We ran HSE06 hybrid DFT on H_i-Ti_Al in aluminum nitride (AlN) (charge -1, spin 1/2, about Cs symmetry, nucleus: Al with 4 N at 1.86 to 1.90 Å, 3.13 Å from the atom with the most spin) (remark: the isotropic part lacks core polarization) and found that its smallest-magnitude principal component of A(²⁷Al) is 16.8 MHz, its intermediate-magnitude principal value of the ²⁷Al hyperfine tensor is 17.7 MHz and its largest-magnitude principal component of A(²⁷Al) is 19.3 MHz.
When N on O's site next to interstitial Cu in alpha-Al2O3 (R-3c) (charge +1, spin 1/2, about C1 symmetry, nucleus: Al with 5 O at 1.87 to 1.98 Å and 1 N at 1.99 Å, 3.6 Å from the atom with the most spin) is calculated with HSE06 hybrid DFT (remark: the isotropic part lacks core polarization), the smallest-magnitude principal component of A(²⁷Al) is 14.6 MHz, the intermediate-magnitude principal value of the ²⁷Al hyperfine tensor is 14.8 MHz and the largest-magnitude principal component of A(²⁷Al) is 20.8 MHz.